First-principles data

orthorhombic ZnCoZr [#63] was studied in r2SCAN, where its ρ equals 7.85 g/cm3, its energy relative to competing phases equals 15 meV/atom, its cohesive energy (E_coh) equals 4.26 eV/atom and its total density of states (TDOS) at E_F equals 0.53 per eV per atom.
a monoclinic Y2O4(11-1) slab [#12] was studied in RPBE (remark: on (11−1), O next to Y, H to O), where its E_ads(dissociated H2O, adjacent fragments, RPBE) equals -0.46 eV.
Within r2SCAN, an orthorhombic V2SrO6(001) slab [#62] is found to have an E_vac − E_VBM of 7.15 eV.
Within the study of a defect (r²SCAN, against HSE06's band edges, with one trapped carrier's self-interaction removed), Sc on the Zr site in antiferroelectric ZrPbO3 is found to have a dopant formation energy at mid-gap of -0.26 eV.
Sm2Rh2Cu [Immm] was studied in r²SCAN+rVV10, where its ρ equals 9.59 g/cm3, its energy relative to competing phases equals -2 meV/atom and its total density of states (TDOS) at E_F equals 0.55 per eV per atom.
Within r2SCAN, Co7Pd24As [Pm-3m] is found to have a V/N of 14.3 A^3/atom.
Within the RPA on a reaction (on r²SCAN's orbitals), Hf2InN [P63/mmc] (reaction: release_N2) is found to have a RPA N2 release energy of 7.35 eV per molecule.
The (112) surface of Tl24PbZn7Cl40 [I-4m2] was studied in r2SCAN (remark: perhaps lowered by a distortion), where its surface energy γ equals 0.14 J/m².
tetragonal SnCdNa2Se4 [#121] was studied in r²SCAN+rVV10, where its net magnetization equals 0.00 μB per atom.
monoclinic NbMnLaCaO6 [#7] was studied in r2SCAN, where its shear elastic modulus equals 64 GPa and its modulus of elasticity equals 169 GPa.
Within r²SCAN+rVV10, an orthorhombic Dy2SbSe(010) slab [#59] is found to have a WF of 3.25 eV.
Hf2InC MAX phase [P63/mmc] was studied in r2SCAN, where its V/N equals 17.6 A^3/atom.